columbite-type nickel(II) metavanadate; r²SCAN+U shifted to the HSE06 gap; refractive index at 589 nm (along a) 2.95; refractive index at 589 nm (along b) 2.68; refractive index at 589 nm (along c) 2.87
F₂O₆P₂Zr (P3̄m1); r²SCAN + spin-orbit coupling; valence spin splitting 0.00 meV; valence spin splitting coefficient α 0.00 eV Å; conduction spin splitting 0.00 meV; conduction spin splitting coefficient α 0.00 eV Å
Fe₄RhTa (F4̄3m); DFT (r2SCAN); shear modulus 87.9 GPa; Young's modulus 229 GPa; Poisson ratio 0.30; density 10.9 g/cm³; hydrostatic bulk modulus 193 GPa; universal anisotropy index 0.17
Co₂MgZr (P4/mmm); DFT (r2SCAN); net magnetic moment 0.0 μB/atom
Cu₉Pd₂Rh (P4/mmm); DFT (r2SCAN); interband ε2 (3 eV) 11; interband ε2 (5 eV) 5.9
CaHf₂N₄Zr (Imma); DFT (r2SCAN); permittivity at 633 nm (ε1) -4.0; permittivity at 633 nm (ε2) 2.8
La₂O₅Sn (Pbam); r²SCAN shifted to the HSE06 gap; onset of direct absorption at 1 per μm 3.90 eV; calculated onset above band gap 0.13 eV; onset of direct absorption at 10 per μm 5.41 eV; direct absorption at 589 nm 0.00 per μm; efficiency of an ideal solar cell 0.5 μm thick by direct absorption 0.1 %
CoPt2Te6 (C2/m); r²SCAN+rVV10; plasma frequency 2.43 eV; rms Fermi velocity 4.21 ×10⁵ m/s; resistivity times mean free path 39.2 ×10⁻¹⁶ Ω m²; lowest plasma frequency 2.08 eV; highest plasma frequency 2.96 eV; resistivity times mean free path along best axis 30.2 ×10⁻¹⁶ Ω m²
ZrTaCo4 (F-43m); DFT (r2SCAN); formation energy -0.1 eV/atom
NbO₆TaV (P3̄1c); r²SCAN+U; formation energy -2.9 eV/atom
C₁₃H₁₃Cl₃N₂OPt (P1̄); r²SCAN+rVV10; volume 11 Å³/atom
CsK3Cd2H8 (P-3m1); r²SCAN shifted to the HSE06 gap; refractive index at 589 nm (across c) 1.72; refractive index at 589 nm (along c) 1.76